aqueous Ge(OH)₃-F + OH⁻ reaction (Ge-F bond broken), microsolvated by 3 extra waters, 1 mol/L etchant, associative route, not the most favorable path found by DLPNO-CCSD(T)/CBS//B3LYP-D4 plus ωB97M-V/SMD solvation (remark: this method missed its lab check) → overall free-energy barrier ΔG‡ (25 °C, largest climb from the reactants or any earlier minimum) 41.2 kJ mol⁻¹
water-induced Ge–Si bond scission in aqueous GeF₃-SiH₃ (a molecular model of SiGe), microsolvated by 3 additional waters, in pure water, associative channel, not the lowest located by ωB97M-V/SMD//B3LYP-D4 (remark: this method missed its lab check; ωB97M-V's barriers for Ge and SiGe are far above those from measured etch rates) → overall free-energy barrier ΔG‡ (25 °C, largest climb from the reactants or any earlier minimum) 195.2 kJ mol⁻¹
Ge(GeH₃)₃-GeH₃ + HO₂⁻ reaction (aqueous Ge-Ge oxidation, cluster model of Ge), 3 additional H2O treated explicitly, etchant at 1 mol dm⁻³, oxidation in one elementary step as an alternative to the lowest route found by ωB97M-V/C-PCM//B3LYP-D4 (remark: this method missed its lab check; ωB97M-V's barriers for Ge and SiGe are far above those from measured etch rates) → overall free-energy barrier ΔG‡ (25 °C, largest climb from the reactants or any earlier minimum) 110.9 kJ mol⁻¹
aqueous Si–N bond cleavage in Si(NH₂)₂F-NHSiH₃ (Si3N4 cluster model) by H2O with the assistance of H₂SO₄, extra explicit H2O: 3, etchant: 1 mol/L, preassociated, mechanism: associative, path: alternative to lowest found by r2SCAN-D4/SMD//B3LYP-D4 (remark: this method missed its lab check; ωB97M-V's Si-N barriers are far below those from measured etch rates) → overall free-energy barrier ΔG‡ (25 °C, largest climb from the reactants or any earlier minimum) 73.4 kJ mol⁻¹
cleavage of the Si–O bond in Si(CH₃)(OH)₂-OH, a molecular model of low-k organosilicate glass, by aqueous H₃PO₄, 3 additional explicit water molecules, 1 M etchant, associative mechanism by LC-ωPBE-D3(BJ)/SMD//B3LYP-D4 (remark: this method missed its lab check) → overall free-energy barrier ΔG‡ (25 °C, largest climb from the reactants or any earlier minimum) 74.9 kJ mol⁻¹, log10 of the Eyring rate constant per bond (s⁻¹) at 25 °C and 1 M etchant -0.3
Ge-H oxidation of GeH(GeH₃)F-H (Ge cluster model) by CH3COOOH(aq), microsolvated by 3 additional H2O, c(etchant) = 1 mol/L, oxidation in multiple steps by ωB97M-V/C-PCM//B3LYP-D4 (remark: this method missed its lab check; B3LYP-D4 and ωB97M-V disagree, so the saddle may be misplaced; probably too high, as this functional overestimates saddles with a long O-O bond; ωB97M-V's barriers for Ge and SiGe are far above those from measured etch rates) → overall free-energy barrier ΔG‡ (25 °C, largest climb from the reactants or any earlier minimum) 135.5 kJ mol⁻¹, log10 of the Eyring rate constant per bond (s⁻¹) at 25 °C and 1 M etchant -11.0
acidic Si–O hydrolysis (cluster: Si(OH)₂F-OSiH₃, model for: SiO₂, etchant: aq. H₃O⁺), 4 additional explicit water molecules, 1 M etchant, associative mechanism by PBE0-D3(BJ)/SMD//B3LYP-D4 (remark: this method missed its lab check; probably too high, as the hydronium must stay beside the bond) → overall free-energy barrier ΔG‡ (25 °C, largest climb from the reactants or any earlier minimum) 68.7 kJ mol⁻¹, log10 of the Eyring rate constant per bond (s⁻¹) at 25 °C and 1 M etchant 0.8
breaking of the Sn-O bond in a cluster model of SnO₂, Sn(OH)₂F-OSn(OH)₃, by HF with H₃O⁺ participation in the aqueous phase, 3 extra explicit H2O, [etchant] = 1 M (pre-associated), not the lowest path found, metal first coordinates the incoming group by LC-ωPBE-D3(BJ)/SMD//B3LYP-D4 (remark: this method missed its lab check; the vibrations don't confirm a saddle; the metal has fewer neighbors than in many solids, so may react far more easily than its film; the metal may hold too few waters; ωB97M-V's barriers on metals are below measured ones; forms with a further bridge, which can be much lower, were left out) → overall free-energy barrier ΔG‡ (25 °C, largest climb from the reactants or any earlier minimum) 69.5 kJ mol⁻¹
the aqueous cleavage of the Si-O bond of Si(C3H7)(OH)2-OSiH3 (a cluster model of a low-k film or a silane's monolayer) by water (helped by H3PO4), 3 further explicit waters, etchant at 1 mol/L, associative path by ωB97M-V/C-PCM//B3LYP-D4 (remark: this method missed its lab check) → overall free-energy barrier ΔG‡ (25 °C, largest climb from the reactants or any earlier minimum) 93.7 kJ mol⁻¹, log10 of the Eyring rate constant per bond (s⁻¹) at 25 °C and 1 M etchant -3.6
Zr–O bond cleavage in Zr(OH)₂F-OZr(OH)₃ (a cluster model of ZrO₂) by F⁻ in aqueous solution, 3 additional explicit water molecules, 1 M etchant, alternative to the lowest pathway found, incoming group binds to the metal first by LC-ωPBE-D3(BJ)/SMD//B3LYP-D4 (remark: this method missed its lab check; the metal has fewer neighbors than in many solids, so may react far more easily than its film; the metal may hold too few waters; ωB97M-V's barriers on metals are below measured ones; forms with a further bridge, which can be much lower, were left out) → overall free-energy barrier ΔG‡ (25 °C, largest climb from the reactants or any earlier minimum) 57.5 kJ mol⁻¹
splitting of the silicon–nitrogen bond of SiF₂-NH in the SiF₂NH(SiH₂NH)₂ ring, a molecular model of silicon nitride, on reaction with HF₂⁻ in water, 3 additional explicit water molecules, 1 M etchant, associative mechanism by PBE0-D3(BJ)/SMD//B3LYP-D4 (remark: this method missed its lab check; ωB97M-V's Si-N barriers are far below those from measured etch rates) → overall free-energy barrier ΔG‡ (25 °C, largest climb from the reactants or any earlier minimum) 69.2 kJ mol⁻¹, log10 of the Eyring rate constant per bond (s⁻¹) at 25 °C and 1 M etchant 0.7
cleavage of the Si–O bond in Si(OSiH₃)₂(CH₃)-OSiH₃, a molecular model of low-k organosilicate glass, by aqueous H₂SO₄, 3 additional explicit water molecules, 1 M preassociated etchant, associative pathway by ωB97M-V/SMD//B3LYP-D4 (remark: this method missed its lab check) → overall free-energy barrier ΔG‡ (25 °C, largest climb from the reactants or any earlier minimum) 82.3 kJ mol⁻¹, log10 of the per-bond transition state theory rate in s⁻¹ at 25 °C with 1 M preformed etchant complex -1.6
cleavage of the Zn–O bond of the Zn(OH)(H₂O)₂–OZn(OH)(H₂O)₂ cluster by H₃PO₄ in aqueous solution (model of In, Ga, Zn or Sn oxide, e.g. IGZO or ITO), microsolvated by 3 extra waters, 1 mol/L etchant, metal binds the entering ligand first by ωB97M-V/SMD//B3LYP-D4 (remark: this method missed its lab check; the metal has fewer neighbors than in many solids, so may react far more easily than its film; the metal may hold too few waters; ωB97M-V's barriers on metals are below measured ones; forms with a further bridge, which can be much lower, were left out) → overall free-energy barrier ΔG‡ (25 °C, largest climb from the reactants or any earlier minimum) 31.5 kJ mol⁻¹, log10 of the Eyring rate constant per bond (s⁻¹) at 25 °C and 1 M etchant 7.3
aqueous cleavage of the Ti-N bond of Ti(OOH)(OH)2-NHTi(OH)3 (a cluster model of titanium nitride in peroxide) by HF with H3O⁺, 3 extra explicit H2O, [etchant] = 1 M (pre-associated), not the lowest path found, metal first coordinates the incoming group by PBE0-D3(BJ)/SMD//B3LYP-D4 (remark: this method missed its lab check; rough, as a constrained structure stands in for a saddle; the metal has fewer neighbors than in many solids, so may react far more easily than its film; the metal may hold too few waters; ωB97M-V's barriers on metals are below measured ones; forms with a further bridge, which can be much lower, were left out) → overall free-energy barrier ΔG‡ (25 °C, largest climb from the reactants or any earlier minimum) 41.1 kJ mol⁻¹
water-induced Si–Ge bond scission in aqueous SiH₂(OH)-GeH₃ (a molecular model of SiGe), associative route in pure H₂O, 3 explicit waters in addition to the reactants by PBE0-D3(BJ)/SMD//B3LYP-D4 (remark: this method missed its lab check; ωB97M-V's barriers for Ge and SiGe are far above those from measured etch rates) → overall free-energy barrier ΔG‡ (25 °C, largest climb from the reactants or any earlier minimum) 87.5 kJ mol⁻¹, log10 of the reaction rate per bond in 1/s from the Eyring equation for pure water at 25 °C -2.5
the aqueous cleavage of the Ge-Ge bond of Ge(GeH3)(SiH3)(OH)-GeH3 (a cluster model of SiGe) by HF, 3 further explicit waters, etchant at 1 mol/L, direct path with no adduct by ωB97M-V/SMD//B3LYP-D4 (remark: this method missed its lab check; ωB97M-V's barriers for Ge and SiGe are far above those from measured etch rates) → overall free-energy barrier ΔG‡ (25 °C, largest climb from the reactants or any earlier minimum) 131.5 kJ mol⁻¹, log10 of the Eyring rate constant per bond (s⁻¹) at 25 °C and 1 M etchant -10.3, decimal logarithm of the second-order Eyring rate coefficient per bond in dm³ mol⁻¹ s⁻¹ at 25 °C and infinite dilution -10.3